Computed values

Experiment gives K3Ta2AsS11 (Cc) an optical gap of 2.21 eV (powder, electronic absorption spectroscopy). Within PBE0, K3Ta2AsS11 (Cc) (on the r2SCAN structure) is found to have a calculated smallest direct gap of 3.57 eV.
orthorhombic SrGa2S4 (Fddd) was studied in hybrid DFT (HSE06), where its calculated smallest direct gap equals 4.02 eV.
Within LAK, rock-salt MnS (at the r²SCAN equilibrium geometry) is found to have a calculated smallest direct gap of 2.45 eV.
Within AM05, zinc-blende BeS is found to have a calculated smallest direct gap of 5.55 eV.